Computed values

crystal & space group & system & functional & remark & result \\
\hline
SiMe3(NMe2) adsorbed on bare rutile GeO2(110) & - & coverage 0.93 × 10¹⁴ cm⁻², molecular state & r2SCAN+rVV10 & at best metastable, as a reacted form is lower in r2SCAN+rVV10 & adsorbate net charge from Bader analysis 0.27 e; vacuum-level change caused by the adsorbate -1.73 eV \\
polar orthorhombic HfO2 & Pca2_1, orthorhombic & complex formed by Sc on the Hf site and Si on the Hf site (Sc_Hf–Si_Hf), charge -2, spin 1/2, about C1 symmetry, nucleus: Si with 3 O at 1.68 to 1.70 Å, part of the defect and with the most spin & HSE06 & the electron may be partly the host's own & site spin magnetisation (Voronoi-cell integration) 0.604 electrons; s-orbital spin population in the atom's PAW sphere 0.180 electrons; site-projected net spin of p character (PAW sphere) 0.171 electrons; integrated d spin density inside the atomic PAW sphere 0.008 electrons \\